First-principles data

Task: estimate the r2SCAN+rVV10 result for orthorhombic Ti2BN (Cmcm, #63).
Answer: net spin moment 0.0 μB/atom

Q: What does r2SCAN+U give for Bi25FeO40 (P23) (remark: the magnetic order is undecided)?
A: The net spin moment is 0.1 μB/atom.

Task: estimate the r2SCAN+rVV10 result for tetragonal Rh2Ru (I4/mmm, #139).
Answer: net spin moment 0.0 μB/atom

Q: What does r2SCAN give for hexagonal Ru6HfP4 (P-6m2, #187)?
A: The net spin moment is 0.0 μB/atom.

Task: estimate the r2SCANh result for orthorhombic Zn2SrO3 (Pmn21, #31).
Answer: net spin moment 0.0 μB/atom

Task: estimate the r2SCAN result for orthorhombic Sc3AsS2 (Immm, #71).
Answer: net spin moment 0.0 μB/atom

Task: estimate the r2SCAN+U result for triclinic CrAgF6 (P-1, #2).
Answer: net spin moment 0.1 μB/atom

Task: estimate the r2SCAN result for monoclinic W2YLiO8 (P2/c, #13).
Answer: net spin moment 0.0 μB/atom

Task: estimate the r2SCAN result for rhombohedral Sn4As3 (R-3m, #166).
Answer: net spin moment 0.0 μB/atom

Task: estimate the r2SCAN+rVV10 result for monoclinic Hf4C3 (C2/m, #12).
Answer: net spin moment 0.0 μB/atom

Task: estimate the r2SCAN result for monoclinic VCrScSe4 (Cm, #8).
Answer: net spin moment 0.0 μB/atom

Q: What does r2SCAN+U give for Sr2MgWO6 (I4/m)?
A: The net spin moment is 0.0 μB/atom.

Task: estimate the r2SCAN result for tetragonal NbO5As (P4/nmm, #129).
Answer: net spin moment 0.0 μB/atom

Q: What does r2SCAN give for hexagonal Tb2OSeF2 (P63/m, #176) (remark: 4f moments left out)?
A: The net spin moment is 0.0 μB/atom.

Task: estimate the r2SCAN result for tetragonal Bi4Pd3Sr2 (I4/mmm, #139).
Answer: net spin moment 0.0 μB/atom

Q: What does r2SCAN give for tetragonal BeMgO2 (I-42d, #122)?
A: The net spin moment is 0.0 μB/atom.

Q: What does r2SCAN give for tetragonal Ga5Mo2 (P4/mbm, #127)?
A: The net spin moment is 0.0 μB/atom.

Task: estimate the r2SCAN result for CdZn3O4 (P3m1).
Answer: net spin moment 0.0 μB/atom

Task: estimate the r2SCAN+rVV10 result for full-Heusler BiAuSr2.
Answer: net spin moment 0.0 μB/atom

Q: What does PBEsol give for rhombohedral TaCaN2 (R-3m, #166)?
A: The net spin moment is 0.0 μB/atom.

Q: What does r2SCAN+rVV10 give for rhombohedral In2YSe4 (R-3m, #166)?
A: The net spin moment is 0.0 μB/atom.

Q: What does r2SCAN give for Ca2IrO3 (Immm)?
A: The net spin moment is 0.1 μB/atom.

Q: What does r2SCAN give for orthorhombic Ho3As2S (Immm, #71) (remark: 4f moments left out)?
A: The net spin moment is 0.0 μB/atom.

Q: What does r2SCAN give for orthorhombic In2PtSr (Cmcm, #63)?
A: The net spin moment is 0.0 μB/atom.